Computed values

Crystal  Space group  Method  Shear modulus [GPa]  Young's modulus [GPa]
cubic Al7Co8Mg  Pm-3m, #221  r2SCAN  139  334